DFT results

Formula & Symmetry & Method & Result \\
\hline
cubic Zn4Te3Se & P-43m & Stillinger-Weber (force field) & shear modulus (VRH average) 25.75 GPa; E_Hill 68.14 GPa; largest normal-mode wavenumber at the simulation cell's Brillouin-zone center 301.6 cm^-1; mixing enthalpy with respect to F-43m ZnTe and F-43m ZnSe 10.24 meV/atom; polycrystalline Poisson's ratio ν (Hill average) 0.323; longitudinal sound velocity vl (polycrystalline) 4.203 km s⁻¹ \\
rhombohedral Cd5PbSSe5 & R3 & PET-MAD-S 1.6 (machine-learned potential) & shear modulus (VRH average) 9.62 GPa; E_Hill 26.77 GPa; stiffness matrix element C11 59.08 GPa; stiffness matrix element C12 41.91 GPa; stiffness matrix element C13 32.73 GPa; stiffness matrix element C33 45.87 GPa \\